Computed values

1. clean adatom-covered Si(111)-(2×2) surface, reaction GeH3C4H9(g) → GeH2C4H9* + H* (dissociative adsorption; GeH2C4H9 goes to the Si adatom and H to the Si rest atom) at an adatom and the nearest rest atom (bare Si and bare Si), 1.54 nm² simulation cell: HSE06-D3(BJ)//r2SCAN+rVV10 (remark: r2SCAN+rVV10 missed its lab check on barriers; a barrierless path may exist; a lower path may exist) activation barrier (from the adsorbed state) 0.83 eV, transition-state energy (relative to the separated reactants) 0.13 eV, reverse barrier 2.56 eV, overall barrier (largest rise from any state to a later one) 0.83 eV
2. cubic hafnium(IV) carbide (HfC) (space group No. 225), Ni diffusion via vacancies, occupying the C lattice site, associated with a missing C atom: r2SCAN meta-GGA (remark: not checked against measurements; activation energies built on it missed their lab check) migration barrier (in all three dimensions) 3.16 eV, top of the highest hop in which the guest moves (above the lowest guest-vacancy pair) 1.07 eV
3. monoclinic HfO2 (space group P21/c), Al on Hf's site next to Nb on Hf's site, charge -1, spin 1/2, about C1 symmetry, nucleus: O with 1 Al at 2.10 Å, 2 Hf at 2.15 to 2.35 Å and 1 Nb at 2.24 Å, 2.24 Å from the atom with the most spin: HSE06 hybrid DFT (remark: the sign means little, as η is near 1) quadrupole coupling eQVzz/h of ¹⁷O 1.55 MHz, field-gradient asymmetry η 0.99
4. monoclinic ZrO2 (space group P21/c), interstitial C, net spin 0 μB at charge +2 and 1 μB at charge +1: HISS (remark: one charge is never the lowest (negative U)) mass-weighted displacement ΔQ between the charge states (+2/+1) 2.20 amu^½ Å, largest displacement of an atom between the charge states (+2/+1) 0.17 Å
5. aqueous Si–Si bond cleavage in SiF3-SiH3 (a cluster model of silicon) by H2O with the assistance of NH3, explicit solvation by 3 further H2O, 1 mol dm⁻³ etchant, associative mechanism as an alternative to the lowest route found: DLPNO-CCSD(T)/CBS//B3LYP-D4 plus ωB97M-V/SMD solvation (remark: this method missed its lab check) Gibbs energy barrier at 25 °C (largest rise from the reactants or any minimum reached first) 74.8 kJ/mol
6. an extra Au atom in amorphous Ti35Al15N50, relaxed from the largest voids, mean over sites: PBEsol on r2SCAN geometries (remark: the same calculation in r2SCAN missed its lab check; a learned potential made the glass; other atoms move most in some hops; the glass settled further at some sites; single hops understate the barrier to diffusion) barrier of the easiest single hop 2.38 eV, solution energy at the easiest hop's saddle (against bulk Au) 3.14 eV
7. amorphous-phase InGaZnO4, O atom (bonded to 2 In and 1 Zn; 2.90 Å from the defect) at an O vacancy holding one H (charge -1; as H on metal; the missing O was bonded to 3 In; nearest metals In at 1.7 Å, In at 1.8 Å, In at 2.2 Å, Zn at 3.1 Å and In at 3.2 Å): r2SCAN meta-GGA (remark: not checked against measurements; a learned potential made the glass; it may ionize in a larger cell; metals trap two of the electrons, and in HSE06 such forms are almost never as stable as charge +1; without the cell's charged background, about 0.2 eV higher per unit of positive charge; with the core hole its sign may differ) initial-state O 1s binding-energy shift (relative to its element's mean in the defect-free film) -0.80 eV, initial-state O 1s binding-energy shift (relative to the same atom without the defect) -0.30 eV
8. an S vacancy near the interface of h-BN on monolayer MoS2, 1.5 Å into the monolayer MoS2 from interface 1: HSE06+D3(BJ) (remark: one site in one model; the defect moves or rebonds away from this site; includes a wider rearrangement of the stack; a broken-symmetry spin state; this method missed its lab check) transition level above valence band of monolayer MoS2 (0/-1) 1.49 eV
9. gas-phase DEA reaction WF2Cl4 + e⁻ → WF2Cl3⁻ + Cl: CCSD(T)//ωB97X-D3(BJ) (remark: not checked against measurements; a large triples correction) thermochemical threshold energy at 0 K -0.78 eV
10. the reaction SiH3CH3* → CH3* + SiH3* on Si-terminated NiSi2(111) precovered with 9.5 Cl per nm², 1.15 nm² cell: harmonic transition-state theory on rev-vdW-DF2 (remark: this method missed its lab check on clean surfaces' barriers; the surface itself rearranges; the barrier may be too high, as the path starts above the reactants' lowest state; the layer rearranges into a higher form than its reference, and a lower one may exist) log10 of the forward rate constant in s⁻¹ (200 °C) -21.2, log10 of the forward rate constant in s⁻¹ (300 °C) -15.6, log10 of the forward rate constant in s⁻¹ (400 °C) -11.7
11. adsorbate-free Ag(111) surface, ordered monolayer of the alcohol C12H26O (R-OH → RO* + ½ H2, R = dodecyl), coverage 3.97 molecules nm⁻², 2 per surface cell: rev-vdW-DF2 (remark: this kind of calculation missed its lab check; such changes were mostly too negative) change in work function on coating -0.87 eV
12. ZnO(10-10) (wurtzite, P6_3mc, clean surface), etch step F2(g) → 2 F (each on 2 Zn) (F2 breaking its F-F bond), lateral cell size: 1.34 nm²: r2SCAN+rVV10 (remark: charges from the smooth valence density) total Bader charge of the atoms that came from the gas (with the products adsorbed) -1.49 e
13. beta-trisilicon tetranitride, interstitial Ag, charge 0, spin 1/2, about C3h symmetry, nucleus: Si with 4 N at 1.72 to 1.77 Å, 2.71 Å from the atom with the most spin, mean of 3 alike: PBEsol on HSE06 geometries (remark: the isotropic part lacks core polarization) isotropic ²⁹Si hyperfine coupling a 2.44 MHz, axial ²⁹Si hyperfine coupling b (A∥ = a + 2b) -1.04 MHz
14. C (space group Fd-3m), Be on C's site next to Mg on C's site, charge +1, spin 1/2, about Cs symmetry, nucleus: C with 4 C at 1.54 to 1.55 Å, 2.39 Å from the atom with the most spin, mean of 2 alike: HSE06 hybrid DFT isotropic ¹³C hyperfine coupling a 21.2 MHz, axial ¹³C hyperfine coupling b (A∥ = a + 2b) 4.85 MHz, net spin on the atom (in its Voronoi cell) 0.034 electrons, net s spin on the atom (in its PAW sphere) 0.004 electrons, net p spin on the atom (in its PAW sphere) 0.024 electrons
15. third transition state in the aqueous cleavage of the Si-O bond of Si(OH)3-OC2H5 (a cluster model of deposited SiO2) by HF, 3 further explicit waters, etchant at 1 mol/L, associative path; at this point: Si-O breaks: ωB97M-V/SMD//B3LYP-D4 Si-O Wiberg bond order (bond to the leaving group) 0.23, intrinsic atomic orbital charge on the central Si 1.95 e, intrinsic atomic orbital charge on the leaving O -0.59 e
16. single Mn adatom at a square-microfacet (A-type) step on the Re(0001) surface: transition-state theory on r2SCAN+rVV10 (remark: this method missed its lab check on barriers; functionals disagree on its spin) rate per path of hopping along the step's foot (25 °C) 290000 s⁻¹, rate per path of hopping along the step's foot (100 °C) 7.7e+06 s⁻¹, rate per path of hopping along the step's foot (250 °C) 3.2e+08 s⁻¹, rate per path of hopping along the step's foot (400 °C) 2.6e+09 s⁻¹